{"compound": "fluorinated (-111)-oriented slab of monoclinic HfO2 with 18.3 × 10¹⁴ fluorine atoms per cm²", "system": "reaction Hf(tfac)* + F* + Htfac(g) → Hf(tfac)2* + HF(g) (tfac = trifluoroacetylacetonate) at a top Hf atom (originally bonded to 6 F; already out on the surface, 6.3 Å from its lattice site), 1.31 nm² supercell with the surface rebuilt", "method": "ωB97M-V//r2SCAN+rVV10", "remark": "not checked against measurements; crowded by its periodic images; the surface has many rebuilt forms, and lower ones may exist; the surface is metastable, as it has a lower form", "energy of reaction for ligand uptake [eV]": -0.74}